Simulation summary

* monoclinic HfO2 in P21/c, C on O's site next to a vacancy of O: r2SCAN ΔE relative to the closest pair (lowest found, q = 0, d = 4.81 Å) 1.38 eV
* wurtzite GaN in P63mc, S on N's site next to Zn on Ga's site: r2SCAN ΔE relative to the closest pair (lowest found, q = 0, d = 3.23 Å) 0.33 eV, ΔE relative to the closest pair (lowest found, q = 0, d = 3.73 Å) 0.44 eV, ΔE relative to the closest pair (lowest found, q = 0, d = 3.74 Å) 0.45 eV, ΔE relative to the closest pair (lowest found, q = 0, d = 4.54 Å) 0.49 eV
* monoclinic ZrO2 in P21/c, Ge on Zr's site next to a vacancy of O: r2SCAN ΔE relative to the closest pair (lowest found, q = +2, d = 4.91 Å) 0.65 eV, ΔE relative to the closest pair (lowest found, q = +2, d = 5.02 Å) 0.73 eV
* 4H-SiC in P63mc, Al on Si's site next to Mg on Si's site: r2SCAN ΔE relative to the closest pair (lowest found, q = -3, d = 4.36 Å) -0.38 eV
* aluminum nitride, complex of a calcium substitutional on aluminum and a lithium substitutional on aluminum (CaAl–LiAl): r2SCAN ΔE relative to the closest pair (lowest found, q = -3, d = 4.37 Å) -0.19 eV
* gallium arsenide, complex of a boron substitutional on gallium and an oxygen substitutional on arsenic (BGa–OAs): r2SCAN ΔE relative to the closest pair (lowest found, q = +1, d = 4.7 Å) 0.09 eV